Calculated properties

| Formula | System | Method | Remark | Zn 1s XPS binding energy shift (initial-state approximation) referenced to the mean of all Zn sites in the defect-free film [eV] | ΔEB(Zn 1s, initial state) with respect to the same site in the defect-free cell [eV] |
|---|---|---|---|---|---|
| amorphous InGaZnO4 of low density (5.24 g/cm³) | Zn atom (neighbours O at 1.95, 2.03 and 2.09 Å; H at 1.53 Å; nearest metal Zn at 2.96 Å; 1.53 Å from the defect) at an O vacancy holding one H (charge -1; as H on metal; the missing O was bonded to 2 In and 1 Zn; nearest metals In at 1.6 Å, In at 1.8 Å, Zn at 2.2 Å, Zn at 2.6 Å and In at 3.4 Å) | DFT-r2SCAN | not checked against measurements; a learned potential made the glass; metals trap two of the electrons, and in HSE06 such forms are almost never as stable as charge +1; without the cell's charged background, about 0.2 eV higher per unit of positive charge; with the core hole its sign may differ | 0.53 | 0.98 |